Task: estimate the PBEsol result for tetragonal O4SrW (-3.6% biaxial strain parallel to (110)).
Answer: computed band-gap energy 4.09 eV

Task: estimate the LDA result for GeSSc2 (P3m1, No. 156).
Answer: computed band-gap energy 0.00 eV

Task: estimate the B3PW91 result for Mg3N2 (P-3m1, No. 164).
Answer: computed band-gap energy 3.20 eV
In experiments on Mg3N2 (anti-bixbyite, Ia-3), the band gap is 2.8 eV.

Q: What does HISS+SOC give for AgGa5In (P4/mmm, No. 123)?
A: The computed band-gap energy is 0.00 eV.

Q: What does rSCAN give for BaPRu2Si (I4mm, No. 107)?
A: The computed band-gap energy is 0.00 eV.

Task: estimate the HISS result for Pt4GeTe5 (R-3m) (-1.2% biaxial strain in the (11-20) plane).
Answer: computed band-gap energy 0.00 eV

Task: estimate the mBEEF result for CoNi4Sn3Y2 (P-4m2, No. 115).
Answer: computed band-gap energy 0.00 eV

Task: estimate the DD-RSH-CAM result for Cd4O8SiSn (P3m1, No. 156).
Answer: computed band-gap energy 3.50 eV